compound; symmetry; functional; result
BFe6Ga2; P-62m, hexagonal; r2SCAN; volume 11.6 Å³/atom
NiRu3Y2; R-3m, rhombohedral; r2SCAN; formation energy -0.34 eV/atom